r²SCAN predicts that an O atom (bonded to 1 In and 2 Ga at 1.81 to 2.11 Å) in amorphous In-Ga-O with In:Ga = 1:2 (non-defective cell, melt-quench realization 6) (remark: such values missed their lab check; a learned potential made the glass) has an oxygen-17 quadrupolar coupling C_Q of 5.58 MHz and an EFG tensor asymmetry of 0.54.
PBEsol on HSE06 geometries gives C on O's site next to Cl on O's site in β-Ga2O3 [C2/m] (charge 0, spin 1/2, on the O site with 3 Ga at a mean 1.91 Å and the O site with 4 Ga at a mean 2.01 Å, about Cs symmetry, nucleus: Ga with 3 O at 1.84 to 1.88 Å and 1 C at 1.91 Å, 1.91 Å from the atom with the most spin) (remark: this charge is never the stable one; the isotropic part lacks core polarization) a Fermi contact term for ⁶⁹Ga of -118 MHz and a ⁶⁹Ga anisotropic hyperfine parameter b (A∥ = a + 2b) of 5.99 MHz.
r²SCAN+rVV10 gives the etch step (*N)SiF3 + H2O(g) → *NH + SiF3(OH)(g) (H2O breaking the last Si-N back bond; once the site has reacted with 2 HF; the site also has a dative bond to *NH2) on β-phase Si$_{3}$N$_{4}$ (10-10) surface functionalized with NH$_{2}$ at 4.5 groups/nm² and NH at 4.5 groups/nm² (1.32 nm² surface cell) (remark: not checked against measurements) an energy change on adsorption of the intact reactant (negative if bound) of -0.65 eV and an overall reaction energy (isolated reactants to isolated products) of -0.05 eV.
PBEsol ΔSCF on r²SCAN+rVV10 geometries gives a surface Zn atom (bonded to 4 O; 1.3 Å below the adsorbate-free surface's top heavy atom; one of 4 alike) beside intact adsorbed SiF4 on (0001)-oriented wurtzite-phase ZnO, surface-hydroxylated to 5.6 bridging OH groups/nm² (surface coverage 0.92 nm⁻²) (remark: its lab check passed, but had no case like this; the slab has an unscreened polarization field; the slab's own field lowers the top's lines by roughly 0.2 eV against the substrate's; its calibration, in a metal, may not carry over; a bond of the surface opens) a binding energy E$_{b}$ of the zinc 2p3/2 level with respect to the vacuum level of the surface without adsorbates (calibrated to one measured line) of 1024.42 eV.
PBE0-D3(BJ)//ωB97X-D3(BJ) predicts that oxygen atom transfer between Pt(CH$_{3}$)$_{2}$(CO)$_{2}$ and N$_{2}$O to give PtO(CH$_{3}$)$_{2}$(CO)$_{2}$ and N$_{2}$ in the gas phase (remark: the same calculation in ωB97M-V missed its lab check on activation energies; a far lower saddle may exist) has a ΔH‡(298 K) relative to separated reactants on the singlet surface of 240.9 kJ mol⁻¹.
CCSD(T)//ωB97X-D3(BJ) predicts that the gas-phase dissociation B(CH2SiMe3)Cl2 → BCl2 + CH2SiMe3 (remark: not checked against measurements) has a BDE(0 K) of 4.64 eV.
RPBE at r²SCAN's lattice predicts that a complex of Cu at the Ga position and a H interstitial defect in zinc-blende GaAs [F-43m] (charge -1, C3v symmetry, local vibrational mode: the highest of 2, mainly a stretch of As-H) (remark: rough, as the stretch pulls hard on its neighbours) has a harmonic vibrational frequency (64-site supercell, single k-point) of 1987 cm⁻¹.
PBEsol on HSE06 geometries gives a complex of Zn at the Al position and Zn at the Al position in 2H-AlN (charge 0, spin 1, about Cs symmetry, nucleus: Al with 4 N at 1.87 to 1.90 Å, 4.38 Å from the atom with the most spin, mean of 2 alike) (remark: not a gapped ground state in this method; sensitive to the k-mesh) a ²⁷Al C$_{Q}$ of 4.08 MHz and a spin-up minus spin-down electron count in the atom's Voronoi cell of 0.001 electrons.
r²SCAN ΔSCF on HSE06 geometries gives an O atom (bonded to 1 Si at 1.60 Å and 1 In at 2.08 Å with an angle of 135°; 2.4 Å from the defect's centre; 0.7 Å into the amorphous SiO2 from the interface) at interstitial H (charge +1; 0.6 Å into the amorphous InGaZnO4 from the interface) in a stack of a-SiO$_{2}$ on a-InGaZnO$_{4}$ (model 2) (remark: atoms' shifts narrowly missed their lab check; one small model of the interface; atoms move off their sites; includes this model's interface dipole) an O 1s BE shift (reference: mean peak position inside the amorphous InGaZnO$_{4}$, defect absent) of 1.28 eV.
HISS predicts that an Al-on-As antisite in zinc-blende AlAs (total spin moment of 2 μB in the 0 charge state and 1 μB in the -1 charge state) (remark: such values missed their lab check) has a relaxation energy in charge state 0, from the equilibrium geometry of charge state -1 of 0.31 eV, a S (q = 0, from the q = -1 geometry) of 13, a ħω_eff, charge state q = 0, along the 0/-1 configuration coordinate of 23 meV, a relaxation energy in charge state -1, from the equilibrium geometry of charge state 0 of 0.33 eV, a S (q = -1, from the q = 0 geometry) of 12 and a ħω_eff, charge state q = -1, along the 0/-1 configuration coordinate of 26 meV.
harmonic transition-state theory on rev-vdW-DF2 predicts that the reaction Ti(C6H6)2* → Ti(cyclo[CCHCHCHCHCH])(C6H6)* + H* on N/Ti-terminated TiN(100) (remark: this method missed its lab check on barriers; the barrier may be too low, as DFT didn't follow the whole path) has a log10 of the forward rate coefficient in s⁻¹ at 200 °C of 2.9, a log10 of the forward rate coefficient in s⁻¹ at 300 °C of 4.6, a log10 of the forward rate coefficient in s⁻¹ at 400 °C of 5.8, a log10 of the site-normalized backward rate constant in s⁻¹ at unit coverages, 300 °C of 4.2 and a base-10 logarithm of the reactive sticking coefficient at 300 °C of -4.5.
r²SCAN on r²SCAN+rVV10 geometries gives reacted acetylacetone (enol) (split into C5H7O2 (on Y) and H (on O)) on hydroxylated bixbyite Y2O3(111), with 3.1 bridging OH per nm² (coverage 0.52 per nm²) (remark: other products may be lower) a vacuum level (VL) shift due to the adsorbate, referenced to the adsorbate-free surface of -0.10 eV.
r²SCAN predicts that B diffusion in bulk Ir (remark: this method missed its lab check) has a Q$_{d}$, including any defect formation of 2.40 eV.
a mean-field microkinetic model on rev-vdW-DF2 (worse than guessing on published processes) predicts that thermally activated (plasma-free) ALD of Mo$_{5}$Si$_{3}$ on Mo$_{5}$Si$_{3}$(110) with Si termination, half-cycles in the order MoF$_{6}$, SiH$_{3}$Cl (doses: 10 Pa for 2 s then 100 Pa for 10 s, with 5 s purges) (remark: this model missed its lab check; some by-products' volatility is assumed; saturation is unsure, as dense layers rebuild the surface; no growth of Mo5Si3; that may be false, as this functional puts deposition too far uphill; the amount may depend on the film's assumed reach; a gap in growth may be false, as a full layer can jam in the model) has a net GPC (Mo, 300 °C) of 0.031 atoms/nm² and a net GPC (Si, 300 °C) of 0.062 atoms/nm².
r²SCAN+rVV10 predicts that a missing O atom at the (010) 180° domain wall of ferroelectric orthorhombic HfO$_{2}$ (space group Pca2₁) (with the tetragonal pattern kept and the polar layers in register, at -2% biaxial strain across the polar axis, charge +2, defect at (0.25, 0.75, 0.25) of the non-polar parent's cell, 3-fold O site, one defect per 52 Å² of wall, wall moving with oxygen staying in its cation tetrahedron) (remark: not checked against measurements; the periodic cell distorts the wall's potential step; the wall slides freely from some places; uncorrected for its images' field, which can attract the wall) has a largest overall uphill energy for the domain wall to get past the defect, easier of the two directions of 0.971 eV and an overall activation energy for the domain wall to cross the defect, harder direction of 1.011 eV.
r²SCAN predicts that In on Nb's site in Nb4N3 [I4/mmm] (the lowest of the inequivalent sites) (remark: not checked against measurements) has a defect formation energy of dissolved In, chemical potentials fixed by bulk In and bulk Nb of 3.47 eV.
r²SCAN gives vacancy-assisted Au migration in RuAl [Pm-3m] (starting from Au_Al + V_Al, lowest-energy pair with Au moved to the Ru site) (remark: not checked against measurements; a structure wasn't relaxed in its final electronic state; the lowest pair isn't fully relaxed; a lower, disordered structure isn't counted; the vacancy wasn't relaxed in its final electronic state) a solute–vacancy binding energy (positive = attractive) of 0.46 eV.
BEEF-vdW on rescaled rev-vdW-DF2 geometries gives substitutional Sn at the Si site 0.4 Å below the Sc-terminated ScSi(010) surface (axis convention c < a < b) (remark: the same calculation in rev-vdW-DF2 missed its lab check on pure metals; reference state: run without spin, though it may be magnetic) a segregation energy relative to the equivalent site 5.4 Å below the surface (negative if this site is favored) of -0.64 eV.
PBEsol ΔSCF on r²SCAN+rVV10 geometries predicts that a surface O atom (bonded to 2 Si, and to La of the adsorbate; 1.7 Å below the adsorbate-free surface's top heavy atom) beside the adsorbed product of the step O-La(C5H5)2* + O3 → O-La(C5H5)(C5H5O3)* (earlier: LaCp3 binds at O-H and loses Cp as CpH) on α-cristobalite SiO2(101) with 4.9 single silanols per nm² (coverage 0.61 per nm²) (remark: its lab check passed, but had no case like this; the product may have lower forms) has a binding energy E$_{b}$ of the oxygen 1s level with respect to the vacuum level of the surface without adsorbates (calibrated to one measured line) of 538.37 eV and an O 1s chemical shift referenced to the substrate's own O 1s line of 0.43 eV.
ωB97X-D3(BJ) predicts that the gas-phase Ir(hfac)(CO) + CH$_{3}$OH oxidative addition yielding IrH(CH$_{3}$O)(hfac)(CO) (hfac: hexafluoroacetylacetonate) has a first reactant's Hirshfeld charge on iridium of 0.16 e, a length of the oxygen–hydrogen bond that reacts in the second reactant of 0.96 Å, a MBO of the reacting O–H bond in reactant 2 of 0.98 and a q$_{Hirshfeld}$(O) in reactant 2 of -0.26 e.
r²SCAN predicts that a complex of N at the O position and the O vacancy in α-Al$_{2}$O$_{3}$ (total magnetization (μB): 0 for q = +3, 1 for q = +2, metastable minimum for q = +3) (remark: one charge would lose its carrier to a band) has a ΔQ in the one-dimensional configuration coordinate diagram (+3/+2) of 3.87 amu^½ Å and a max. atomic displacement, +3/+2 of 0.63 Å.
r²SCAN+rVV10//rev-vdW-DF2 predicts that CH$_{3}$C(C)CH$_{3}$ at Al-terminated ZrAl$_{3}$(110) (D0₂₃ phase) (remark: the same calculation in rev-vdW-DF2 missed its lab check) has a ΔE$_{form}$ (ref. CH$_{4}$(g) and H$_{2}$(g)) of 3.78 eV.
HSE06 ΔSCF on r²SCAN+rVV10 geometries gives an F atom (bonded to C, and to Zr of the surface) of intact adsorbed octafluorocyclobutane on hydroxylated m-ZrO$_{2}$(-111) slab with 4.5 bridge-bonded OH per nm² of surface (surface coverage 0.75 nm⁻²) (remark: its lab check passed, but had no case like this) a binding energy E$_{b}$ of the fluorine 1s level with respect to the vacuum level of the surface without adsorbates (calibrated to one measured line) of 694.00 eV.
r²SCAN with half a core hole gives a random O atom in amorphous In-Ga-Zn oxide (In:Ga:Zn = 3:1:1) (defect-free) (remark: such values missed their lab check; a learned potential made the glass) an onset energy of oxygen K-shell absorption (0.25 Mb crossing, 1 eV spectral broadening, calibrated with the measured ZnO peak, average of the 5 atoms with bonds to 2 In and 2 Zn) of 531.55 eV, an O K-edge onset for O bonded to 3 In (σ = 0.25 Mb, 1 eV broadening, calibrated to expt. ZnO peak, avg. of 9 sites) of 531.12 eV, an onset energy of oxygen K-shell absorption (0.25 Mb crossing, 1 eV spectral broadening, calibrated with the measured ZnO peak, average of the 9 atoms with bonds to 3 In and 1 Ga) of 531.86 eV, an onset energy of oxygen K-shell absorption (0.25 Mb crossing, 1 eV spectral broadening, calibrated with the measured ZnO peak, average of the 5 atoms with bonds to 3 In and 1 Zn) of 531.75 eV, an O K-edge onset for O bonded to 4 In (σ = 0.25 Mb, 1 eV broadening, calibrated to expt. ZnO peak, avg. of 6 sites) of 531.43 eV and a centre of gravity of the oxygen K-edge absorption spectrum over 528–548 eV, with 1 eV broadening and calibration to the measured peak of ZnO, averaged across 64 sites of 538.61 eV.